Crystal, Space group, System, Method, Remark, γ_surf [J/m²]
Cr3V3C(110) slab, No. 227, nonmagnetic calculation, DFT (r2SCAN), -, 3.35
Sn4HfMg3I18(20-1) slab, No. 5, -, DFT (r2SCAN), -, 0.06
BeIr4Fe2Mg(110) slab, No. 141, -, DFT (r2SCAN), -, 2.48
AlAuNi(111) slab, No. 129, nonmagnetic calculation, r2SCAN+rVV10, -, 1.59
GeIr4Te7(11-20) slab, No. 146, -, DFT (r2SCAN), -, 0.70
AlTi3B4N2(0001) slab, No. 194, -, DFT (r2SCAN), -, 3.03
Mg3Cs4GeI12(01-12) slab, No. 166, -, r2SCAN+rVV10, -, 0.17
ThSr2Si4O12(310) slab, No. 125, -, DFT-PBEsol, may be polar, 1.32
Pt8K2Rb(10-10) slab, No. 194, -, DFT (r2SCAN), -, 1.03
MgCuSi2O6(110) slab, No. 14, -, DFT (r2SCAN), -, 0.91
PdCs2I2Cl4(100) slab, No. 139, -, DFT (r2SCAN), -, 0.15
TlNi2GeO3(AsO4), R-3, (0001) surface, r2SCAN+U, -, 0.07
double perovskite MoCaBa2O6(210) slab, -, -, DFT (r2SCAN), -, 1.03
VSiO3, R-3, (0001) surface, r2SCAN+U, -, 1.35
Ti3N(10-11) slab, No. 182, -, DFT (r2SCAN), -, 2.56
Ag3Ba4Si20(13-41) slab, No. 161, -, DFT (r2SCAN), -, 0.92
Ba3Ti2O8(100) slab, No. 12, -, r2SCAN+U+rVV10, -, 0.46
ZrHfBa2O6(210) slab, No. 225, -, DFT (r2SCAN), -, 1.46
Cs2WO4, Fmm2, (113) surface, r2SCAN+rVV10, -, 0.28
Ti4GeN2(131) slab, No. 63, -, DFT (r2SCAN), -, 1.90
Al2DySmO6(210) slab, No. 31, -, DFT (r2SCAN), -, 1.78
Fe4LaP2(211) slab, No. 136, -, DFT (r2SCAN), -, 1.33
Zr4O5N2, Amm2, (101) surface, DFT (r2SCAN), -, 0.98
W3Mg4TeO16(100) slab, No. 5, -, DFT (r2SCAN), perhaps lowered by a distortion, 0.84